First-principles data

compound & space group & theory & electronic permittivity in HSE06 \\
\hline
CaO$_{3}$Sn$_{2}$ & Pnma & HSE06, on the structure from r2SCAN+rVV10 & 5.31 \\
AgBSe$_{2}$ & I$\bar{4}$2d & HSE06, on the structure from r2SCAN+rVV10 & 7.51 \\
HfO$_{4}$Sn & P2/c & HSE06, on the structure from r2SCAN & 4.01 \\
AlCuSSe & Cc & HSE06, on the structure from r2SCAN+rVV10 & 5.94 \\
ZnSn3Nb2O9 & Cm & HSE06, on the structure from r2SCAN & 5.17 \\
CaO$_{5}$Ti$_{2}$ & Pmmn & HSE06, on the structure from r2SCAN+rVV10 & 3.78 \\
β-Al$_{2}$O$_{5}$Ti & - & HSE06, on the structure from r2SCAN+rVV10 & 3.61 \\
AlTa2O6 & Cmmm & HSE06, on the structure from r2SCANh & 5.36 \\